First-principles data

compound; symmetry; system; theory; remark; result
clean (110) facet of W; -; "reaction HBpin → C6H12BO2* + H* (by C-H scission; HBpin = pinacolborane), in-plane cell area 1.13 nm², pressure of the gas 10 Pa"; transition-state theory on optB88-vdW//r2SCAN+rVV10; "r2SCAN+rVV10 missed its lab check on sticking probabilities; with estimated vibrations"; "log10 of the net rate per site in s⁻¹, ignoring competing reactions (150 °C) 4.3; log10 of the net rate per site in s⁻¹, ignoring competing reactions (250 °C) 4.3; log10 of the net rate per site in s⁻¹, ignoring competing reactions (350 °C) 4.3; log10 of the net rate per site in s⁻¹, ignoring competing reactions (450 °C) 4.2"
second intermediate in the aqueous cleavage of the Si-N bond of Si(NH2)3-N(SiH3)2 (a cluster model of silicon nitride) by acid hydrolysis with H3O⁺; -; "3 further explicit waters, etchant at 1 mol/L, associative path; at this point: adduct"; B3LYP-D4/C-PCM; -; "Si-N distance (bond to the leaving group) 1.757 Å; Si-O distance (new bond) 1.648 Å; angle between the new bond and the bond to the leaving group 115 degrees"
alumina (Al2O3); -; primary O recoil, corundum, CN = 4 (Al), 190 atoms, 0 K, one run with E_PKA = 24.8 eV, direction [-0.77 -0.23 1 0.05], 53° off a PKA-to-ligand vector, impact parameter b = 0.6 Å to O 2.5 Å ahead; r2SCAN; not checked against measurements; energy stored in the relaxed damage 11.45 eV
gaseous AlH3(OMe2); -; name: (dimethyl ether)trihydridoaluminium; PBE0-D3(BJ)//ωB97X-D3(BJ); "not checked against measurements; the ion is at best metastable; a dipole-bound anion wouldn't show in this basis"; adiabatic electron affinity (the anion is in loosely held pieces) -0.26 eV
germanium–rhodium neutral-atom pair in isolation; -; interaction energy as a fraction of the bare internuclear repulsion, lowest state identified; scalar-relativistic r2SCAN; not checked against measurements; "screening function (0.3 Å apart) 0.130; screening function (0.35 Å apart) 0.101; screening function (0.4 Å apart) 0.0807; screening function (0.45 Å apart) 0.0656; screening function (0.5 Å apart) 0.0523; screening function (0.6 Å apart) 0.0331"
amorphous mixed oxide of indium, gallium and zinc in the atomic proportions 1:1:4; -; "In atom (bonded to 5 O; 2.77 Å from the defect) at an O vacancy (charge 0; the missing O was bonded to 1 In, 1 Ga and 1 Zn; nearest metals Ga at 1.4 Å, Zn at 1.5 Å, In at 2.8 Å, Ga at 3.3 Å and Zn at 3.5 Å)"; LAK on r2SCAN geometries; "such values missed their lab check, which had only other elements; a learned potential made the glass"; quadrupole coupling C_Q of ¹¹⁵In -104 MHz
amorphous mixed oxide of indium, gallium and zinc in the atomic proportions 10:1:1; -; "In atom (bonded to 5 O; to 6 O without the defect; 2.54 Å from the defect) at an O vacancy (charge +2; the missing O was bonded to 3 In; nearest metals In at 2.1 Å, In at 2.3 Å, In at 2.5 Å, In at 2.9 Å and In at 3.4 Å)"; r2SCAN; "not checked against measurements; a learned potential made the glass; without the cell's charged background, about 0.2 eV higher per unit of positive charge; with the core hole its sign may differ"; "initial-state In 1s binding-energy shift (relative to its element's mean in the defect-free film) 0.10 eV; initial-state In 1s binding-energy shift (relative to the same atom without the defect) 0.20 eV"
HZO (HfZrO4); P-1, no. 2; iron interstitial, ordered alloy; G0W0@r2SCAN + r2SCAN relaxation energies; "a lower state may be missing; less sure for a partly filled d or f shell; a charge may not be stable; the carriers may be the host's own; the host's gap may be too narrow; not converged with the cell's size; not checked against measurements"; transition level above valence band (-1/-2) 5.17 eV
amorphous In-Ga-Zn oxide (In:Ga:Zn = 2:1:1); -; "Zn atom (bonded to 4 O; 3.51 Å from the defect) at an O vacancy holding one H (charge -1; as H on metal; the missing O was bonded to 1 In, 1 Ga and 2 Zn; nearest metals In at 1.8 Å, Zn at 2.0 Å, Zn at 2.3 Å, Ga at 2.7 Å and Ga at 3.5 Å)"; LAK on r2SCAN geometries; "such values missed their lab check; a learned potential made the glass; it may ionize in a larger cell; metals trap two of the electrons, and in HSE06 such forms are almost never as stable as charge +1"; quadrupole coupling C_Q of ⁶⁷Zn 23.1 MHz
clean TiN (100) facet; -; reaction pyridine → C5H4N* + H* (by C-H scission, with the H going to the surface's N), 1.16 nm² of surface per supercell; r2SCAN+rVV10; "not checked against measurements; its electronic state is in doubt"; reaction energy (from the separated reactants to the adsorbed products) -0.17 eV
β-silicon nitride; -; substitutional silver impurity at the silicon site, energetically preferred configuration in each charge state; r2SCAN; not checked against measurements; "lowest principal value of the elastic dipole (positive if it expands the crystal) (charge -3, Fermi level at the valence band top) 17.4 eV; middle principal value of the elastic dipole (positive if it expands the crystal) (charge -3, Fermi level at the valence band top) 30.6 eV; highest principal value of the elastic dipole (positive if it expands the crystal) (charge -3, Fermi level at the valence band top) 31.9 eV"
amorphous InGaZnO4; -; "O atom (of a hydroxyl; neighbours Zn at 1.93 Å (which has 4 O), Ga at 1.96 Å (6 O); H at 0.992 Å; 0.99 Å from the defect) at interstitial H (charge -1; as a hydroxyl; nearest metals Zn at 2.2 Å, Ga at 2.2 Å, Ga at 2.6 Å, Zn at 2.8 Å and In at 3.1 Å)"; LAK on r2SCAN geometries; "such values missed their lab check; a learned potential made the glass; metals trap two of the electrons, and in HSE06 such forms are almost never as stable as charge +1; includes a lasting rearrangement of the glass; the sign means little, as η is near 1"; "quadrupole coupling C_Q of ¹⁷O -4.78 MHz; field-gradient asymmetry η 0.83"
indium gallium oxide (amorphous, 1 In per 1 Ga); -; "O atom (bonded to 1 In and 2 Ga; 2.84 Å from the defect) at interstitial H (charge -1; as H on metal; nearest metals In at 1.8 Å, Ga at 2.3 Å, Ga at 2.9 Å, In at 3.0 Å and Ga at 3.2 Å)"; LAK on r2SCAN geometries; "such values missed their lab check; a learned potential made the glass; usually not the lowest form at this charge"; quadrupole coupling C_Q of ¹⁷O 4.76 MHz
SiO2/Si(111) (model 2); -; Si dangling bond (backed by three Si, a centre of the Pb family) near the interface, 1.1 Å on the silicon side of interface no. 2; r2SCAN; "one site in one model; one charge is only metastable; the same calculation in HSE06 failed its lab check"; transition level above valence band of Si (+1/0) -0.11 eV
a-SiO2 surface at a coverage of 4.1 OH/nm²; -; band of the antisymmetric C-H stretch of CH3 bonded to N (4 modes per cell) at the reacting site after the step O-H* + O-Hf(NEtMe)3* → (O)2Hf(NEtMe)2* + HNEtMe (earlier: Hf(NEtMe)4 binds at O-H and loses NEtMe as HNEtMe), computational cell 1.5 nm² in area; PBEsol; "one small patch, and a learned potential made the glass; the product may have lower forms"; mean length of the stretching bonds 1.109 Å
F_O in a-In2O3; -; O site initially coordinated by four In (2.12, 2.12, 2.18, 2.25 Å), Fermi level at the CBM, chemical potentials from ½F2 and ½O2; DD-PBE0; "a learned potential made the glass; not checked against measurements; one site in one model"; formation energy (charge +1) -0.92 eV
monoclinic HfO2 of space group P21/c doped with La (3.12% of cation sites) and Gd (3.12% of cation sites), compensated by vacancies on 1.56% of O sites; -; fully relaxed Hf30LaGdO63 supercell, one special quasi-random structure; HSE06; not checked against measurements; mean optical permittivity 4.23
clean (110) facet of Mo; -; "reaction [C4H9S]* + AlEt3 → Et* + [C4H9S]AlEt2 (AlEt3 = triethylaluminium) at a full inhibitor layer of butanethiol (bound by BuSH → C4H9S* + ½ H2; 5.9 per nm²), less one molecule per cell,, in-plane cell area 1.54 nm², pressure of the gas 10 Pa"; transition-state theory on r2SCAN+rVV10; "not checked against measurements; a higher saddle may lie on the way; from a constrained structure, not a true saddle; the separated products may be too high; the top may be a constrained point on the way into the layer; with estimated vibrations"; "log10 of the net rate per site in s⁻¹, ignoring competing reactions (150 °C) -20.2; log10 of the net rate per site in s⁻¹, ignoring competing reactions (250 °C) -16.9; log10 of the net rate per site in s⁻¹, ignoring competing reactions (350 °C) -14.6"
Si-terminated HfSi(210) (unit cell with b < c < a) with an adsorbed layer of OH; -; slab area 1.07 × 10⁻¹⁴ cm² per cell; RPBE//rev-vdW-DF2; not checked against measurements; "mean formation energy per adsorbate (0.9 per nm², against H2O(g) and H2(g)) -0.97 eV; mean formation energy per adsorbate (3.7 per nm², against H2O(g) and H2(g)) -0.95 eV; mean formation energy per adsorbate (7.5 per nm², against H2O(g) and H2(g)) -0.67 eV; mean formation energy per adsorbate (9.4 per nm², against H2O(g) and H2(g)) -0.57 eV"
amorphous SiC:H with a hydrogen content of 42 at.% (simulation cell Si40C44H60); -; reaction Si-CH3 + H2 → Si-H + CH4 of one molecule with one Si-CH3 bond, at one 1.89 Å bond picked for a low transition state, with the attacked Si bonded to 3 C and 1 Si, and the leaving C to 3 H and 1 Si at angles of 107°, 107° and 119° to the bond; transition-state theory on r2SCAN+rVV10; "not checked against measurements; the glass is a bond-switching model; other bonds change too; may be several orders of magnitude too high; no tunnelling or back reaction"; "log10 of the rate constant in s⁻¹ (once the molecule is beside the bond, 25 °C) -25.7; log10 of the rate per bond in s⁻¹ (in equilibrium with the gas at 1 bar, 25 °C) -38.2"
clean Ir(111) single-crystal surface; -; ordered monolayer of the thiol C12H26S (R-SH → RS* + ½ H2, R = dodecyl), molecules packed at 4.49 per nm², 2 to a cell; r2SCAN+rVV10 on rev-vdW-DF2 geometries; not checked against measurements; work function of the uncoated surface 5.64 eV
baddeleyite (zirconia); -; substitutional silicon impurity at the zirconium site, spin state with total moment 1 μB for defect charge -1 and 0 μB for defect charge -2; r2SCAN; "a lower electronic state was found; one charge would lose its carrier to a band; the host also self-traps holes; from an extrapolated curve; such barriers missed their lab check, and real ones can be far lower"; classical capture barrier from the configuration-coordinate curves (hole capture at charge -2) 2.23 eV
interstitial O in a stack of orthorhombic Hf0.5Zr0.5O2 between W(001) electrodes with 6.0 more O per nm²; -; 1.9 angstrom from the electrode's outer atomic plane at interface no. 1, 7.5×10¹³ per square centimetre; PBEsol; "one site in one model; the defect moves or rebonds away from this site; not checked against measurements"; formation energy at the electrode's Fermi level (against O2 molecules) -4.15 eV
gaseous PtI3⁻; -; anion of: platinum triiodide; ωB97M-V//ωB97X-D3(BJ); -; ground-state spin multiplicity 1